First-principles data

Within PET-MAD-S 1.6 (machine-learned potential), hexagonal Hf₃Cu₄Si₂ (space group No. 189) is found to have a formation energy from the elements of -0.5 eV atom⁻¹.

Within r2SCAN-L, hexagonal Y₂PtAs₂ (space group No. 186) (remark: doubtful: it includes the strain energy of another functional's geometry) is found to have a formation energy from the elements of -1.4 eV atom⁻¹.

monoclinic Ru₂PN₃ (space group No. 6) was studied in MACE-MPA-0 (machine-learned potential), where its formation energy from the elements equals 0.2 eV atom⁻¹.

Within PBEsol, monoclinic Sr₂Mn₂SnO₈ (space group No. 12) is found to have a formation energy from the elements of -2.2 eV atom⁻¹.

Within PBEsol, ZrNb3C3 (space group R3m) is found to have a formation energy from the elements of -0.6 eV atom⁻¹.

Within LDA+SOC, BiScTe3 (space group R3m) (remark: doubtful: it includes the strain energy of another functional's geometry) is found to have a formation energy from the elements of -0.3 eV atom⁻¹.

monoclinic YScAlInN₄ (space group No. 8) was studied in PBEsol, where its formation energy from the elements equals -1.2 eV atom⁻¹.

Within LDA, tetragonal W₃MoCr₂ (space group No. 123) (remark: doubtful: it includes the strain energy of another functional's geometry) is found to have a formation energy from the elements of 0.1 eV atom⁻¹.

SrMgPtGa2 (space group Imm2) was studied in PBEsol, where its formation energy from the elements equals -0.6 eV atom⁻¹.

Within PET-OMat-S (machine-learned potential), orthorhombic Ir₄Cu₃Pd (space group No. 21) is found to have a formation energy from the elements of 0.1 eV atom⁻¹.

Sn5CdTeSe5 (space group Cm) was studied in PBEsol, where its formation energy from the elements equals -0.4 eV atom⁻¹.

tetragonal HfTa₂Si₂ (space group No. 127) was studied in mBEEF, where its formation energy from the elements equals -0.6 eV atom⁻¹.

Within PBEsol, TiCo3Al2 (space group Cmmm) is found to have a formation energy from the elements of -0.6 eV atom⁻¹.

Within HSE06, tetragonal TaVO₅ (space group No. 85) is found to have a formation energy from the elements of -2.7 eV atom⁻¹.

trigonal Ru₃Ir₂Ni (space group No. 156) was studied in SOGGA (remark: doubtful: it includes the strain energy of another functional's geometry), where its formation energy from the elements equals 0.0 eV atom⁻¹.

monoclinic Sc₁₀Sb₅As₃Se₂ (space group No. 6) was studied in r2SCAN, where its formation energy from the elements equals -1.4 eV atom⁻¹.

An atomically thin sheet of trigonal InSbSSe₂ (space group No. 156) (1-layer slab) was studied in revTPSS (remark: doubtful: it includes the strain energy of another functional's geometry), where its formation energy from the elements equals -0.4 eV atom⁻¹.

Within r2SCAN, famatinite-type InGa₃N₄ is found to have a formation energy from the elements of -0.5 eV atom⁻¹.

Within r2SCAN+rVV10, orthorhombic InPbClI₂ (space group No. 63) is found to have a formation energy from the elements of -1.0 eV atom⁻¹.

Within PET-OMat-S (machine-learned potential), orthorhombic Fe₄Co₄PtNi (space group No. 38) is found to have a formation energy from the elements of 0.0 eV atom⁻¹.

Within HSE06, hexagonal LiBeAs (space group No. 186) is found to have a formation energy from the elements of -0.6 eV atom⁻¹.

orthorhombic Cs₄CdHgTe₄ (space group No. 23) was studied in PBEsol+D3 (remark: doubtful: it includes the strain energy of another functional's geometry), where its formation energy from the elements equals -0.9 eV atom⁻¹.

orthorhombic Ba₄SbS₂ (space group No. 63) was studied in PBEsol, where its formation energy from the elements equals -1.6 eV atom⁻¹.

orthorhombic AgPb₄ (space group No. 68) was studied in PET-OMAD-S (machine-learned potential), where its formation energy from the elements equals 0.1 eV atom⁻¹.